Calculated properties

Calculations on Re3Ir (Pm-3m, #221) (biaxial ε_∥ = +1%, (001) plane) with MN12-L yield a density of states within about 0.2 eV of the Fermi level of 0.708 states/eV per atom and a mean Fermi velocity of 5.659 10⁵ m/s.

With rVV10, we obtain for TaPt2Se3Te3 (Cm) (at 2 GPa) a density of states within about 0.2 eV of the Fermi level of 0.518 states/eV per atom.

Calculations on GeSiCSn (Pmm2, #25) with optB88-vdW yield a density of states within about 0.2 eV of the Fermi level of 0.158 states/eV per atom.

With DFT-PBEsol, we obtain for HfMo2CrN4 (P3m1, #156) a density of states within about 0.2 eV of the Fermi level of 0.436 states/eV per atom, a spin polarisation near the Fermi level of 23.93 % and a largest spin moment on one atom of 1.323 μB.

With SCAN, we obtain for SrCu (R-3m, #166) a density of states within about 0.2 eV of the Fermi level of 0.543 states/eV per atom and a mean Fermi velocity of 5.322 10⁵ m/s.

With DFT-r2SCAN, we obtain for D022 NbAl3 (I4/mmm) (-1% biaxial strain in the (110) plane) a density of states within about 0.2 eV of the Fermi level of 0.144 states/eV per atom, an energy relative to the unstrained cell of 3.549 meV/atom and a mean in-plane stress, positive in tension of -3.690 GPa.

With DFT-PBEsol, we obtain for Y3Ni2MnAl3 (P-62m, #189) a density of states within about 0.2 eV of the Fermi level of 0.739 states/eV per atom, a spin polarisation near the Fermi level of 12.88 % and a largest spin moment on one atom of 2.562 μB.

Calculations on Cu6Al (R-3, #148) with DFT-r2SCAN yield a density of states within about 0.2 eV of the Fermi level of 0.293 states/eV per atom.

Calculations on RbRuTe2 (C2/c, #15) (external pressure of 1.5 GPa) with DFT-PBEsol yield a density of states within about 0.2 eV of the Fermi level of 0.610 states/eV per atom.

Calculations on CrFe3 (Pm-3n, #223) with PBEsol+SOC (remark: doubtful) yield a density of states within about 0.2 eV of the Fermi level of 0.766 states/eV per atom, a largest spin moment on one atom of 2.345 μB and a largest orbital moment on one atom, in size of 0.059 μB.

Calculations on ordered PbZn0.5Hg0.5Te2 (P2/m, #10) (external pressure of 3 GPa) with DFT-PBEsol yield a density of states within about 0.2 eV of the Fermi level of 0.276 states/eV per atom.

With DFT-r2SCAN, we obtain for Y2Nb2CSi2 (C2/m, #12) a density of states within about 0.2 eV of the Fermi level of 0.572 states/eV per atom.

With DFT-PBEsol, we obtain for CuCo5 (Cmmm, #65) (biaxial ε_∥ = +1.5%, (100) plane) a density of states within about 0.2 eV of the Fermi level of 1.072 states/eV per atom, a spin polarisation near the Fermi level of -68.73 %, a largest spin moment on one atom of 1.697 μB, an energy relative to the unstrained cell of 3.913 meV/atom and a mean in-plane stress, positive in tension of 3.655 GPa.

Calculations on Ta5Cr2 (R-3m, #166) (in the Ta5Mo2 lattice) with WC yield a density of states within about 0.2 eV of the Fermi level of 1.143 states/eV per atom.

With r2SCAN+SOC, we obtain for Lu3CP (Cmcm, #63) (in the Sc3CP lattice) a density of states within about 0.2 eV of the Fermi level of 0.593 states/eV per atom.

With DFT (LDA), we obtain for CrB-type ScSi (Cmcm, #63) a density of states within about 0.2 eV of the Fermi level of 0.550 states/eV per atom and a mean Fermi velocity of 4.076 10⁵ m/s.

Calculations on Ti3NbC2N2 (R-3m, #166) with DFT-PBEsol yield a density of states within about 0.2 eV of the Fermi level of 0.364 states/eV per atom.

With HISS+SOC, we obtain for La4PdAg3 (Pmm2, #25) a density of states within about 0.2 eV of the Fermi level of 0.718 states/eV per atom.

With DFT-HSE06, we obtain for Y2AuCd (Fm-3m, #225) a density of states within about 0.2 eV of the Fermi level of 0.496 states/eV per atom and a mean Fermi velocity of 6.714 10⁵ m/s.

With optB88-vdW, we obtain for Y4FeRuCo2 (Pm, #6) (biaxial ε_∥ = +1.5%, (010) plane) a density of states within about 0.2 eV of the Fermi level of 1.011 states/eV per atom, a spin polarisation near the Fermi level of -32.41 % and a largest spin moment on one atom of 1.352 μB.

With DFT-PBEsol, we obtain for HfNi7 (P-6m2) a density of states within about 0.2 eV of the Fermi level of 1.573 states/eV per atom, a spin polarisation near the Fermi level of -39.54 % and a largest spin moment on one atom of 0.277 μB.

With DFT (LDA), we obtain for VNi2Te6 (C2/m) a density of states within about 0.2 eV of the Fermi level of 0.605 states/eV per atom, a spin polarisation near the Fermi level of 34.66 % and a largest spin moment on one atom of 1.973 μB.

With rVV10, we obtain for SnMoS2Se2 (C2/m, #12) a density of states within about 0.2 eV of the Fermi level of 0.613 states/eV per atom.

Calculations on TiPt2Al5 (I4/mmm) (-1.2% uniaxial strain along [100]) with DFT-r2SCAN yield a density of states within about 0.2 eV of the Fermi level of 0.286 states/eV per atom, an energy relative to the unstrained cell of 1.251 meV/atom and a uniaxial stress, positive in tension of -2.271 GPa.